Computed values

Formula, Case, Method, Remark, Result
amorphous HfO2 with 6.7 OH per nm², "(cyclopentadienyl)tris(dimethylamido)hafnium adsorbed on a full inhibitor layer of CF3COOH (bound by CF3COOH + OH* → C2O2F3* + H2O; 4.2 per nm²), less one molecule per cell,, 1.19 nm² cell", ωB97M-V//r²SCAN+rVV10, not checked against measurements; one patch of a glass that a learned potential made, energy change on adsorption of the intact molecule (negative if bound) -1.02 eV
clean TiN(100), "reaction CCTBA → Co2(CO)6* + C6H10* (CCTBA = dicobalt hexacarbonyl tert-butylacetylene) at a full inhibitor layer of aniline (bound by aniline → C6H6N* + ½ H2; 4.5 per nm²), 1.78 nm² supercell, gas pressure 10 Pa", transition-state theory on optB88-vdW//r²SCAN+rVV10, "not checked against measurements; a surface atom is drawn up, over an unknown barrier; from a constrained structure, not a true saddle; its electronic state is in doubt; the final products' energy is unknown; the inhibitors move aside, over an unknown barrier; with estimated vibrations", "log10 of the net rate per site in s⁻¹ at 150 °C, for this reaction in the absence of competing ones -57.5; log10 of the net rate per site in s⁻¹ at 250 °C, for this reaction in the absence of competing ones -47.0; log10 of the net rate per site in s⁻¹ at 350 °C, for this reaction in the absence of competing ones -39.7"
methylated amorphous SiO₂ with 2.8 × 10¹⁴ Si-CH₃/cm² and 1.4 × 10¹⁴ OH/cm² (SiOCH model), "reaction Ru(tmm)(CO)3 → Ru(tmm)(CO)2* + CO (Ru(tmm)(CO)3 = tricarbonyl(trimethylenemethane)ruthenium) at a full inhibitor layer of (3-aminopropyl)triethoxysilane (bound by APTES + H* → SiC7H18NO2* + C2H6O; 0.7 per nm²), 1.45 nm² supercell, gas pressure 10 Pa", transition-state theory on r²SCAN+rVV10, not checked against measurements; one patch of a glass that a learned potential made; the slab may have a lower form; with estimated vibrations, "lg(A/s⁻¹) for the forward reaction of the adsorbed reactant, T = 250 °C 13.1; log10 of the forward rate constant from the adsorbed state (s⁻¹) at 250 °C -5.5"
pristine Ru(0001), "triisobutylaluminium adsorbed on a full inhibitor layer of aniline (bound by aniline → C6H6N* + ½ H2; 1.9 per nm²), 1.57 nm² periodic slab model", optB88-vdW//r²SCAN+rVV10, not checked against measurements, energy change on adsorption of the intact molecule (negative if bound) -1.99 eV
pristine W(110), "reaction [C6H5O3P]H* + HfCl4 → [C6H5O3P]HfCl3* + HCl at a full inhibitor layer of phenylphosphonic acid (bound by PhPO3H2 → PC6H6O3* + ½ H2; 2.0 per nm²), 1.48 nm² supercell, gas pressure 10 Pa", transition-state theory on r²SCAN+rVV10, not checked against measurements; with estimated vibrations, "log10 of the net rate per site in s⁻¹ at 150 °C, for this reaction in the absence of competing ones 3.7; log10 of the net rate per site in s⁻¹ at 250 °C, for this reaction in the absence of competing ones 4.1; log10 of the net rate per site in s⁻¹ at 350 °C, for this reaction in the absence of competing ones 4.0"